DFT results

surface reaction Mo(CO)6* + O* ⟶ Mo(CO)5* + CO2* on the Mo(111) slab; r2SCAN+rVV10//rev-vdW-DF2 (remark: the same calculation in rev-vdW-DF2 missed its lab check; a lower minimum lies just before the saddle); activation barrier from the separately adsorbed reactants 1.33 eV
the reaction CH3C(CH)C(CH2)(CH3)O* + O* → CH3C(C)C(CH2)(CH3)O* + OH* on Ru(0001); rev-vdW-DF2 (remark: this method missed its lab check); activation barrier from the separately adsorbed reactants 1.36 eV
the reaction Nb(CH3)3Cl2* + SiI3* → Nb(CH3)3Cl* + SiClI3* on Si-terminated NbSi2(10-12); rev-vdW-DF2 (remark: this method missed its lab check; only an estimate, as no saddle converged); activation barrier from the separately adsorbed reactants 1.34 eV
the reaction (MeCp)* + O* → cyclo[C(CH2)CHCHCHCH]* + OH* on Rh(211); RPBE//rev-vdW-DF2; activation barrier from the separately adsorbed reactants 1.32 eV
Al(N(CH3)2)3 + RhCl3 → Al(N(CH3)2)3Cl + RhCl2 (all species adsorbed, RhAl(110), Al/Rh termination); rev-vdW-DF2 (remark: this method missed its lab check; only an estimate, as no saddle converged); activation barrier from the separately adsorbed reactants 0.35 eV
the reaction hfac* + NH3* → Hhfac* + NH2* on Ir(211), Hhfac: hexafluoroacetylacetone (enol), hfac: hexafluoroacetylacetonate; RPBE//rev-vdW-DF2 (remark: a lower minimum lies just before the saddle); activation barrier from the separately adsorbed reactants 1.21 eV
NH$_3$* + O* → NH$_2$* + OH* step on the (110) surface of W; optB88-vdW//rev-vdW-DF2 (remark: the same calculation in rev-vdW-DF2 missed its lab check; a lower minimum lies just before the saddle); activation barrier from the separately adsorbed reactants 0.99 eV
surface reaction MoONCl$_3$(ads) + H(ads) → MoONCl$_2$(ads) + HCl(ads) on Mo/N-terminated β-Mo$_2$N(001); rev-vdW-DF2 (remark: this method missed its lab check; the saddle is mainly another motion than the bond's breaking); activation barrier from the separately adsorbed reactants 2.20 eV
the reaction TaBr5* + SiH3* → TaBr4* + SiH3Br* on Si-terminated TaSi2(10-12); RPBE//rev-vdW-DF2 (remark: a lower path, on which other bonds change too, may exist; the barrier may be far too high, as the path may not begin at the reactant's lowest pose; only an estimate, as no saddle converged); activation barrier from the separately adsorbed reactants 1.53 eV
CH$_3$C(CH$_3$)N* + O* → CH$_3$C(CH$_2$)N* + OH* step on the (111) surface of Ni; RPBE//rev-vdW-DF2; activation barrier from the separately adsorbed reactants 1.04 eV
the reaction Al(N(CH3)2)3* + ScCl3* → Al(N(CH3)2)3Cl* + ScCl2* on Al/Sc-terminated Al3Sc(111); RPBE//rev-vdW-DF2; activation barrier from the separately adsorbed reactants 1.37 eV
CoCl$_2$* + B* → CoCl* + BCl* step on the (0001) surface of Co; rev-vdW-DF2 (remark: this method missed its lab check; the saddle is only one stage's, and another may be higher; a lower path, on which other bonds change too, may exist; DFT didn't follow the whole path); activation barrier from the separately adsorbed reactants 0.41 eV
surface reaction Al(CH$_3$)$_2$* + TiCl$_4$* → Al(CH$_3$)$_2$Cl* + TiCl$_3$* on the Al-terminated γ-TiAl(110) surface; optB88-vdW//rev-vdW-DF2 (remark: the same calculation in rev-vdW-DF2 missed its lab check; only an estimate, as no saddle converged); activation barrier from the separately adsorbed reactants 0.40 eV